Simulation summary

[PET-OMat-S (machine-learned potential)] FeTaF6 [Fm-3m]: wavenumber of the lowest-lying optical phonon at the Brillouin zone centre (negative if imaginary) = 52.05 cm⁻¹
[SevenNet-0 (machine-learned potential)] ScTi2RuN [I4/mcm]: wavenumber of the lowest-lying optical phonon at the Brillouin zone centre (negative if imaginary) = -51.88 cm⁻¹
[r²SCAN] rhombohedral Ag8SF6 [#148], +1.5% biaxial strain in the (10-10) plane, other dimensions held: wavenumber of the lowest-lying optical phonon at the Brillouin zone centre (negative if imaginary) = 31.02 cm⁻¹
[PET-OMat-S (machine-learned potential)] V5Cu [Cmmm]: wavenumber of the lowest-lying optical phonon at the Brillouin zone centre (negative if imaginary) = 124.5 cm⁻¹
[HSE12s] tetragonal NiCuSn4 [#123]: wavenumber of the lowest-lying optical phonon at the Brillouin zone centre (negative if imaginary) = 63.66 cm⁻¹
[r²SCAN] Hg3Se2Te [Imm2]: wavenumber of the lowest-lying optical phonon at the Brillouin zone centre (negative if imaginary) = 17.39 cm⁻¹
[PET-MAD-S 1.6 (machine-learned potential)] L12 PdCu3: wavenumber of the lowest-lying optical phonon at the Brillouin zone centre (negative if imaginary) = 132.5 cm⁻¹
[rVV10] tetragonal V2Sn [#139], at 9 GPa: wavenumber of the lowest-lying optical phonon at the Brillouin zone centre (negative if imaginary) = 189.7 cm⁻¹